crystal & system & functional & remark & quadrupole coupling C_Q of ¹⁷O [MHz] \\
\hline
a-InGaZnO (In:Ga:Zn = 5:1:3) & O atom (bonded to 1 In, 1 Ga and 1 Zn at 1.81 to 2.17 Å), melt-quench model no. 1, without defects & LAK on r2SCAN geometries & such values missed their lab check; a learned potential made the glass & 3.77 \\